the gas-phase dissociation Zr(NH2)3(NMe2)⁺ → Zr(NH2)2(NMe2) + NH2⁺ was studied in ωB97M-V//ωB97X-D3(BJ) (remark: not checked against measurements), where its dissociation energy at 0 K equals 8.27 eV. Within ωB97M-V//ωB97X-D3(BJ), the gas-phase electron-impact dissociative ionization MoO2F + e⁻ → F⁺ + MoO2 + 2e⁻ (remark: not checked against measurements) is found to have a thermochemical threshold energy at 0 K of 23.28 eV. (2,4-dimethylpentadienyl)(ethylcyclopentadienyl)ruthenium adsorbed on a full inhibitor layer of trimethoxy(propyl)silane (bound by Si(nPr)(OMe)3 → SiC5H13O2* + CH3O*; 1.7 per nm²), less one molecule per cell, on bare TiN(100) slab (1.78 nm² surface unit cell) was studied in transition-state theory on optB88-vdW//r2SCAN+rVV10 (remark: not checked against measurements; its electronic state is in doubt; with estimated vibrations), where its Arrhenius activation energy of molecular desorption (250 °C) equals 1.08 eV, its log10 of the rate constant of molecular desorption in s⁻¹ (150 °C) equals 6.1, its log10 of the rate constant of molecular desorption in s⁻¹ (250 °C) equals 8.5 and its log10 of the rate constant of molecular desorption in s⁻¹ (350 °C) equals 10.2. Within scalar-relativistic r2SCAN, the isolated neutral Se–Sr diatomic system (lowest state identified, spin-unrestricted SCF) (remark: spin-contaminated, so the true ground state's may differ) is found to have a net number of unpaired spins (0.4 Å apart) of 0.00. Sb replacing N in β-Si3N4 (N sublattice position coordinated by 3 Si atoms, mean separation 1.74 Å, total spin magnetization 0 μB (charge state 0), 1 μB (charge state -1)) was studied in HSE06 (remark: it has rearranged away from the named sites; one charge is never the lowest (negative U); the carrier changes its orbital on the way; from an extrapolated curve; such barriers missed their lab check, and real ones can be far lower), where its classical capture barrier from the configuration-coordinate curves (electron capture at charge 0) equals 0.06 eV. The reaction [C4H9O3P]H* + Ru(EtCp)(dmpd) → [C4H9O3P]Ru(EtCp)* + Hdmpd (Ru(EtCp)(dmpd) = (2,4-dimethylpentadienyl)(ethylcyclopentadienyl)ruthenium) at a full inhibitor layer of butylphosphonic acid (bound by BuPO3H2 + OH* → PC4H10O3* + H2O; 0.7 per nm²) on methylated a-SiO2 (SiOCH model) with 2.8 Si-CH3 and 1.4 OH per nm² (1.45 nm² surface unit cell) was studied in ωB97M-V//r2SCAN+rVV10 (remark: not checked against measurements; one patch of a glass that a learned potential made; the slab may have a lower form), where its reaction energy (from the separated reactants to the adsorbed products) equals -0.33 eV and its reaction energy (from the separated reactants to the separated products) equals 0.61 eV. Within rev-vdW-DF2, C-covered Ir(111) surface (atomic C adlayer) (1.03 nm² surface supercell) is found to have a work function (11.6 per nm²) of 6.17 eV, a mean Bader charge per adsorbate (11.6 per nm²) of -0.33 e, a work function (12.6 per nm²) of 6.24 eV and a mean Bader charge per adsorbate (12.6 per nm²) of -0.31 e. the H-decorated Σ9 (114)[1-10] symmetric tilt grain boundary in bcc Mo (interstitial site, solute coverage 1.19 atoms/nm²) was studied in r²SCAN, where its shortest H-Mo distance equals 2.04 Å, its Bader charge of the H solute equals -0.45 e and its expansion normal to the boundary, relative to the clean one equals 0.02 Å. Within r2SCAN+rVV10, N2O adsorbed on a freestanding MoS2 monolayer with one S vacancy per 16 top-layer S sites (coverage 0.72 × 10¹⁴ cm⁻², molecular state) (remark: not checked against measurements; at best metastable, as a reacted form is lower in r2SCAN+rVV10) is found to have an adsorption energy (negative if bound) of -1.93 eV. Within r2SCAN on r2SCAN+rVV10 geometries, a surface O atom (bonded to H and In, and to Zr of the adsorbate; donating an H bond to O; level with the adsorbate-free surface's top heavy atom) beside the adsorbed product of the step O-ZrCl3* + H2O → O-ZrCl2(OH)* + HCl (earlier: ZrCl4 binds at O-H and loses Cl as HCl) on amorphous InGaZnO4 with 6.9 OH groups/nm² (areal coverage of 0.86 per square nanometer) (remark: one small patch, and a learned potential made the glass; the surface is metastable, as it has a lower form; the product may have lower forms) is found to have a Bader charge of O (ground state) of -1.32 e and a Bader charge of O (with the core hole, counting its charge) of -0.81 e. AlCl2(SH) → AlCl2 + SH (gas phase) was studied in CCSD(T)//ωB97X-D3(BJ) (remark: not checked against measurements), where its bond dissociation energy at 0 K equals 4.00 eV. Within r2SCAN+rVV10, a suspended 6-cation-layer-thick TiO2 membrane cut parallel to the (001) plane of anatase (I41/amd) (cell: 2×2, cell area: 57 Å², HCl uptake: 3 per face per cell) (remark: not checked against measurements; sensitive to the arrangement of H; the k-mesh can miss a band edge) is found to have an electron affinity (from the bulk band edge, face with the higher vacuum level) of 5.92 eV and an electron affinity (from the bulk band edge, face with the lower vacuum level) of 5.88 eV. The reaction O-H* + ZrCp(NMe2)3 → O-Zr(C5H5)(NMe2)2* + HNMe2 (first ligand exchange) on amorphous Ta2O5 with 4.7 OH/nm² (surface cell area 1.27 nm²) was studied in r2SCAN+rVV10 (remark: not checked against measurements; one patch of a glass that a learned potential made), where its adsorption energy before reaction (negative if bound) equals -1.52 eV, its reaction energy (from the separated reactants to the separated products) equals -1.84 eV, its reaction energy (from the separated reactants to the separated products, at the best site found) equals -1.99 eV, its reaction energy (from the separated reactants to the adsorbed products, before desorption) equals -2.84 eV and its desorption energy of the gaseous product equals 1.01 eV. Within rev-vdW-DF2, HN(CH3)2(ads) → N(CH3)2(ads) + H(ads) on the Ru(0001) surface (remark: this method missed its lab check) is found to have an activation barrier from the adsorbed reactant of 1.11 eV and an energy of the transition state relative to the gas-phase reactant of -0.30 eV. The removal of one surface atom as GeBr(g) on initially bare Si0.5Ge0.5(100), with buckled dimers (p(2×2)), after adsorbing 9.8 Br per nm² (surface unit cell of 1.23 nm²) was studied in HSE06//r2SCAN+rVV10 (remark: not checked against measurements; a rebuilt layer, which a real surface needn't reach; an upper bound; one random arrangement of the alloy), where its removal energy (at the easiest site found, with any ligands taken from the surface) equals 3.52 eV. Within r²SCAN, HfO2 (space group #14) (baddeleyite form with β = 100° and a < b < c, loaded in equitriaxial (hydrostatic) tension) (remark: not checked against measurements; the functionals may not fail in the same way) is found to have a ratio of the ideal strength to the triaxial modulus 3B of 0.025. F2 adsorbed on F-terminated Si(100)-(2×1) with one F per dimer atom (coverage 0.85 × 10¹⁴ cm⁻², molecular state) was studied in rev-vdW-DF2//r2SCAN+rVV10 (remark: not checked against measurements; at best metastable, as a reacted form is lower in r2SCAN+rVV10), where its adsorption energy (negative if bound) equals -0.17 eV. Y impurity replacing Hf at the 180° DW on (010) in the polar o-phase (Pca2_1) of HfO2 (with the tetragonal pattern kept and the polar layers in register, at -1% biaxial strain across the polar axis, charge -1, defect at (0, 0, 0) of the non-polar parent's cell, one defect per 53 Å² of wall) was studied in PBEsol on r2SCAN+rVV10 geometries (remark: not checked against measurements; uncorrected for its images' field, which can attract the wall), where its size of its energy difference between the two domains equals 0.000 eV. Within LC-ωPBE-D3(BJ)/SMD//B3LYP-D4, the aqueous cleavage of the Sn-O bond of Sn(CH3)(OH)2-OSn(OH)2CH3 (a cluster model of a tin-oxo resist) by acid hydrolysis with H3O⁺ (3 further explicit waters, etchant at 1 mol/L, hydrolysis) (remark: this method missed its lab check; no saddle was found, so a constrained structure stands in for it; includes the metal's uptake of water; the metal may hold too few waters; forms with a further bridge, which can be much lower, were left out) is found to have a Gibbs energy of the transition state relative to the separated reactants (Sn-O breaks, 25 °C) of -11.5 kJ/mol. Within rev-vdW-DF2, CNH(ads) → CN(ads) + H(ads) on the Ni(111) surface (remark: this method missed its lab check) is found to have an activation barrier from the adsorbed reactant of 1.05 eV. The reaction O-H* + Ru(tmm)(CO)3 → O-Ru(CO)3(tmm·H)* (Ru(tmm)(CO)3 = tricarbonyl(trimethylenemethane)ruthenium) at a full inhibitor layer of bis(dimethylamino)dimethylsilane (bound by SiMe2(NMe2)2 + H* → SiC4H12N* + C2H7N; 2.3 per nm²), less one molecule per cell, on hydroxylated monoclinic ZrO2 (-111) surface with a bridging OH density of 4.5 nm⁻² (1.33 nm² supercell, gas pressure 10 Pa) was studied in transition-state theory on r2SCAN+rVV10 (remark: not checked against measurements; with estimated vibrations), where its log10 of the prefactor of the reaction from the adsorbed state in s⁻¹ (250 °C) equals 12.9 and its log10 of the rate constant of the reaction from the adsorbed state in s⁻¹ (250 °C) equals 0.1. An O atom (bonded to 3 In and 1 Zn; to 3 In without the defect; 3.01 Å from the defect) at an O vacancy holding one H (charge -1; as H on metal; the missing O was bonded to 1 In and 2 Ga; nearest metals Ga at 1.9 Å, In at 2.0 Å, Ga at 2.7 Å, Zn at 3.1 Å and Zn at 3.3 Å) in amorphous In-Ga-Zn oxide (In:Ga:Zn = 2:1:1) was studied in HSE06 on r2SCAN geometries (remark: such values missed their lab check; a learned potential made the glass; it may ionize in a larger cell; metals trap two of the electrons, and in HSE06 such forms are almost never as stable as charge +1), where its quadrupole coupling C_Q of ¹⁷O equals 2.65 MHz. Within r2SCAN-D4//ωB97X-D3(BJ), the reactant complex of the gas-phase ligand exchange Ir(MeCp)(chd) + AlH3 → IrH(chd) + AlH2(MeCp) (singlet; chd: 1,3-cyclohexadiene) (remark: not checked against measurements) is found to have an enthalpy at 298 K relative to the separated reactants of -57.9 kJ/mol. self-trapped holes (a peroxide at charge +2) in amorphous Ga-Zn oxide (Ga:Zn = 2:1) (on atoms within a few Å of an O site at the top of the valence band, originally bonded to Zn at 1.86 Å, Zn at 1.87 Å, Zn at 1.90 Å) was studied in DD-PBE0 (remark: a learned potential made the glass; not checked against measurements, and a related check on crystals missed; one site in one model), where its transition level below conduction band (+2/0) equals 2.97 eV and its transition level above valence band (+2/0) equals 1.20 eV. Within HSE06-D3//r2SCAN+rVV10, SiMe2(NMe2)2 adsorbed on amorphous Si2N2O with 1.7 NH2, 3.4 OH and 3.4 NH per nm² (coverage 0.85 × 10¹⁴ cm⁻², molecular state) (remark: not checked against measurements; one small patch, and a learned potential made the glass; the surface is metastable, as it has a lower form) is found to have an adsorption energy (negative if bound) of -0.92 eV. Within PBEsol on HSE06 geometries, a H interstitial defect neighboring C replacing Al in corundum (Al2O3) (charge +1, spin 1/2, about C1 symmetry, nucleus: O with 4 Al at 1.84 to 1.97 Å, 2.55 Å from the atom with the most spin) (remark: this charge is never the stable one) is found to have an isotropic ¹⁷O hyperfine coupling a of -8.13 MHz, an axial ¹⁷O hyperfine coupling b (A∥ = a + 2b) of -3.25 MHz, a quadrupole coupling eQVzz/h of ¹⁷O of 2.35 MHz and a net spin on the atom (in its Voronoi cell) of 0.022 electrons. Within ωB97M(2)//PBE0-D3(BJ), the gas-phase reaction CH3NHCH2CH2N(CH3)CH3 → CH3N(CH3)CH2CH2NCH2 + H2 (remark: not checked against measurements) is found to have a reaction enthalpy at 298 K of 101.7 kJ/mol. A free-standing 1.71 nm thick (110) film of NiSi2 (space group Fm-3m) (9 atomic layers) was studied in r²SCAN, where its density of states at the Fermi level equals 0.300 states/(eV atom). Within r2SCAN ΔSCF on r2SCAN+rVV10 geometries, a surface Ni atom (bonded to 6 Al and 4 Ni, and to Br of the adsorbate; 0.2 Å below the adsorbate-free surface's top heavy atom; one of 2 alike) beside reacted SiBr4 (split into Br3Si (on Al and Ni) and Br (on Al and Ni)) on clean (110) surface of NiAl (areal coverage of 1.08 per square nanometer) (remark: its lab check passed, but had no case like this; other products may be lower) is found to have a core-level Ni 2p3/2 binding energy (from the Fermi level, calibrated to one measured line) of 852.52 eV, a core-level Ni 2p3/2 binding-energy shift (relative to the substrate's own line) of -0.35 eV, an initial-state part of the Ni 2p3/2 shift (relative to the substrate's own line) of -0.32 eV and a final-state (screening) part of the Ni 2p3/2 shift (relative to the substrate's own line) of -0.03 eV. Within transition-state theory on rev-vdW-DF2 with r2SCAN+rVV10's prefactor, a single Ti adatom on bare AlN(10-10) (remark: the same calculation in r2SCAN+rVV10 missed its lab check on barriers; the adatom is metastable, as it's lower once it enters or rearranges the surface; assumes that the spin changes freely along the path) is found to have a rate per path of hopping in the easiest direction (25 °C) of 0.092 s⁻¹, a rate per path of hopping in the easiest direction (100 °C) of 59 s⁻¹, a rate per path of hopping in the easiest direction (250 °C) of 94000 s⁻¹ and a rate per path of hopping in the easiest direction (400 °C) of 5.6e+06 s⁻¹. Within r2SCAN-D4/SMD//B3LYP-D4, hydrolysis of Si(NH2)3–NHSi(CH3)3 (a cluster mimicking SiCN) at the Si–N bond promoted by H3PO4(aq) (explicit solvation by 3 further H2O, 1 mol/L etchant, second pathway other than the lowest identified, proceeding associatively) (remark: this method missed its lab check; ωB97M-V's Si-N barriers are far below those from measured etch rates) is found to have a Gibbs energy barrier at 25 °C (largest rise from the reactants or any minimum reached first) of 91.7 kJ/mol. Within r²SCAN, a Ga atom (bonded to 4 O; 2.57 Å from the defect) at interstitial H (charge +1; as a hydroxyl; nearest metals In at 2.5 Å, Ga at 2.6 Å, In at 2.7 Å, In at 2.7 Å and In at 2.8 Å) in amorphous In-Ga-Zn-O (In:Ga:Zn = 3:1:1) (remark: not checked against measurements; a learned potential made the glass; without the cell's charged background, about 0.2 eV higher per unit of positive charge; with the core hole its sign may differ) is found to have an initial-state Ga 1s binding-energy shift (relative to its element's mean in the defect-free film) of 0.15 eV and an initial-state Ga 1s binding-energy shift (relative to the same atom without the defect) of 0.09 eV.